PbBiHfO4Cl in P21/c, no. 14 | HSE06 hybrid DFT | computed band gap: 1.4 eV